Bi2Te3 (bismuth telluride) (C2/m, monoclinic), temperature: 300 by Boltzmann equation in PET-OMAD (on a structure that the potential relaxed and DFT didn't) => mean lattice thermal conductivity at 300 K by the Boltzmann equation in a learned potential 1.10 W/(m K), lattice thermal conductivity in its best direction at 300 K by the Boltzmann equation in a learned potential 1.60 W/(m K), lattice thermal conductivity in its worst direction at 300 K by the Boltzmann equation in a learned potential 0.80 W/(m K), ratio of the best direction's lattice thermal conductivity to the worst's at 300 K by the Boltzmann equation in a learned potential 1.98, mean lattice thermal conductivity with one isotope of each element at 300 K by the Boltzmann equation in a learned potential 1.10 W/(m K), mean width of the phonons, as a share of their frequency, at 300 K by the Boltzmann equation in a learned potential 2.3 % [measured: Bi2Te3 (R-3m): thermal conductivity = 2 W/(m K) (bulk)]
Ag5Pb2O6 (P-31m, trigonal) by DFT (r2SCAN) => density 8.80 g/cm³, energy above competing phases -10 meV/atom, cohesive energy 3.42 eV/atom, states at Fermi level 0.10 per eV per atom
normal spinel magnesium indium sulfide by G0W0 with spin-orbit coupling => calculated band gap 3.2 eV
LiCaSb (Pnma, orthorhombic) by hybrid DFT (HSE06) => calculated band gap 1.2 eV
Li2HgZrF8 (I-4, tetragonal) by hybrid DFT (HSE06) => calculated band gap 6.1 eV
AlB2-type NbB2 (P6/mmm) by PBEsol, Reuss's bound at 300 K => Reuss bulk modulus at 300 K by PBEsol 290 GPa
Rb2Pd3Te4 (Fddd, orthorhombic), temperature: 300 by Boltzmann equation in PET-OMat, on a structure that the potential relaxed and DFT didn't => share of the lattice thermal conductivity that is tunnelling between modes at 300 K by the Boltzmann equation in a learned potential 26 %, share of the heat-carrying phonons' scattering that is by four-phonon collisions at 300 K by the Boltzmann equation in a learned potential 22 %, free path beyond which half of the heat is carried at 300 K by the Boltzmann equation in a learned potential 6.3 nm
K2TiH6 (P-62m, hexagonal) by r2SCAN+rVV10 => asymmetry η of the gradient at K 0.00, quadrupole coupling of ³⁹K 5.01 MHz